Simulation summary

1. Nb2RuNi [P4/mmm]: PBEsol+DMFT maximum long-time d-shell magnetic moment in the paramagnetic phase 0.102 μ_B, maximum instantaneous local moment of a d shell 1.733 μ_B, QP mass enhancement 1.208